First-principles data

α-Al$_{2}$O$_{3}$(0001) after fluorination, with 15.3 bridging F per nm², recoil ejection of O from the surface, one trajectory, O atom with 4 O-Al bonds to the surface, 2.07 Å down from the highest atom, given 20.51 eV at 25° from the outward surface normal, random unshadowed azimuth, cell area 1.37 nm², T = 0 K by r²SCAN molecular dynamics => force pulling the O atom back toward the surface at 67.84 fs 0.44 eV/Å, force pulling the O atom back toward the surface at 85.84 fs -0.04 eV/Å, force pulling the O atom back toward the surface at 103.58 fs 0.00 eV/Å
chlorinated monoclinic HfO$_{2}$($\bar{1}$11) bearing 2.3 terminal Cl/nm² and 6.9 μ-Cl/nm², recoil ejection of O from the surface, one trajectory, O atom with 3 O-Hf bonds to the surface, 2.20 Å down from the highest atom, given 11.75 eV at 25° from the outward surface normal, random unshadowed azimuth, cell area 1.31 nm², T = 0 K by r²SCAN molecular dynamics => force pulling the O atom back toward the surface at 5.37 fs 4.36 eV/Å, force pulling the O atom back toward the surface at 10.55 fs 7.79 eV/Å, force pulling the O atom back toward the surface at 17.28 fs 3.37 eV/Å, force pulling the O atom back toward the surface at 27.72 fs 1.79 eV/Å, force pulling the O atom back toward the surface at 42.41 fs 0.34 eV/Å, force pulling the O atom back toward the surface at 54.99 fs 0.13 eV/Å